Calculated properties

Crystal & Functional & Remark & Energy of the surface-bond-breaking configuration relative to the lowest-energy intact configuration [eV] \\
\hline
a 2-atom Ti cluster on bare tetragonal W2N(001), of the β-Mo2N type & DFT (PBEsol) & the surface is metastable, as it has a lower form; the same calculation in r2SCAN+rVV10 missed its lab check; reactions weren't searched for, so a lower one may exist & -1.22 \\
W_4/α-cristobalite SiO$_{2}$(101) with 4.9 single Si–OH groups per nm² & r²SCAN+rVV10 & this method missed its lab check; reactions weren't searched for, so a lower one may exist & -1.57 \\
ZnO(10$\bar{1}$0)-supported W_3 (clean surface, wurtzite phase) & r²SCAN+rVV10 & this method missed its lab check; reactions weren't searched for, so a lower one may exist & -3.26 \\
Ir_6/ML-MoTe$_{2}$ (ML = monolayer) & r²SCAN+rVV10 & this method missed its lab check; reactions weren't searched for, so a lower one may exist & -1.95 \\